First-principles data

a-InGaZnO (In:Ga:Zn = 4:2:3), O atom (bonded to 2 In and 2 Zn; 3.23 Å from the defect) at interstitial H (charge +1; as a hydroxyl; nearest metals In at 2.6 Å, In at 2.7 Å, Zn at 2.9 Å, In at 3.2 Å and In at 3.3 Å) / r2SCAN (remark: such values missed their lab check; a learned potential made the glass) / NQCC C_Q for ¹⁷O -2.17 MHz / electric field gradient asymmetry parameter 0.32
gaseous Ru(C4H6)(CO), name: (butadiene)(carbonyl)ruthenium / ωB97M-V without VV10//ωB97X-D3(BJ) / permanent dipole moment (PDM) 2.93 D
Ca3TlN (#221), after r2SCAN structural relaxation / HSE06 / ⟨vF⟩ 6.25 ×10⁵ m/s
amorphous oxide of Ga and Zn in the atomic ratio 1:2, O atom (bonded to 2 Ga and 1 Zn; to 2 Ga and 2 Zn without the defect; 2.34 Å from the defect) at an O vacancy holding two H (charge 0; as two H on metals; the missing O was bonded to 1 Ga and 3 Zn; nearest metals Zn at 1.6 Å, Ga at 1.9 Å, Zn at 1.9 Å, Zn at 3.0 Å and Zn at 3.2 Å) / r2SCAN (remark: such values missed their lab check; a learned potential made the glass; the sign means little, as η is near 1) / NQCC C_Q for ¹⁷O 5.16 MHz / electric field gradient asymmetry parameter 0.92